Simulation summary

## Zn2Ga2S5 (zinc gallium sulfide) (#5)
r2SCAN results
density: 3.82 g/cm³
energy above competing phases: 19 meV/atom
cohesive energy: 3.49 eV/atom